DFT results

double perovskite Ba₂ScNbO₆ in Fm-3m | r²SCAN+rVV10 | energy of formation: -3.50 eV/atom
Li3ScCl6 in C2 | r²SCAN | energy of formation: -2.22 eV/atom
CuAlP₂S₆ in P2₁ | r²SCAN+rVV10 | density: 2.88 g/cm³ | energy above competing phases: -5 meV/atom | cohesive energy: 3.90 eV/atom
Ir₈As₂₃Se in Pm, (100) slab | r²SCAN (remark: may be polar) | surface energy: 1.08 J/m2
NaVO₂F₂ in P2₁ | r²SCAN+rVV10 | density: 3.21 g/cm³ | energy above competing phases: -26 meV/atom | cohesive energy: 5.10 eV/atom
BiInO₄ in I4₁md | r²SCAN | net moment: 0.00 μB/atom
pyroxene-type BiGaO₃ | G0W0 from r²SCAN | theoretical band gap by G0W0: 3.51 eV
CuIn2AsS2 in I-4m2 | r²SCAN | net moment: 0.00 μB/atom
Ag₂TiO₃ in C2/c | HSE06 | theoretical band gap: 2.63 eV
Ag₈Zn₃Sc₄VF₂₈ in P-1 | r²SCANh | volume: 13.9 Å³/atom
CuMg₃₁O₃₂ in P4/mmm | r²SCAN | energy of formation: -2.90 eV/atom
CaRh₆GeSb₃ in P-6m2 | r²SCAN | shear modulus: 65 GPa | Young's modulus: 173 GPa
Ag₂MgSiSe₄ in I-42m, (001) slab | r²SCAN | ionization energy: 5.14 eV
MnNbCl₆ in P-31c | r²SCAN+U+rVV10 (remark: the magnetic order is undecided) | net moment: 0.75 μB/atom
TiSn₄O₁₀ in P-1 | r²SCAN | volume: 11.8 Å³/atom
Sr₂MnZrO₆ in Fm-3m | HSE06 | net moment: 0.00 μB/atom
ordered Mg₀.₂₅Cd₀.₂₅Zn₀.₅Te in I-4, (001) slab | r²SCAN | surface energy: 0.40 J/m2
InTi₃N₂ in P6₃/mmc, (10-10) slab | r²SCAN (remark: on (10−10), next to Ti) | barrier to splitting adsorbed H2O in r2SCAN: 0.44 eV | energy of H2O's fragments side by side in r2SCAN: -1.74 eV | transition-state energy for splitting H2O in r2SCAN: -0.348 eV
NiCuSb₂ in P-3m1 | r²SCAN | shear modulus: 43 GPa | Young's modulus: 113 GPa
CaLa₂SnO₆ in R-3 | r²SCAN+U ΔSCF, scaled to measurement | estimated energy of Ce³⁺'s lowest 4f-5d absorption: 3.97 eV
Mn₆SbO₁₂ in R-3 | HSE06 | theoretical band gap: 0.00 eV
CsErCdTe3 in Cmcm | r²SCAN | electronic permittivity by r2SCAN: 6.37
LiPdCd₃ in Cmcm | r²SCAN | volume: 17.9 Å³/atom
NaScGe₂O₆ pyroxene | an optimally tuned hybrid (PBE-based) | tuned share of exact exchange at short range: 30.2 % | spread of the Wannier function that it's tuned on: 0.98 Å²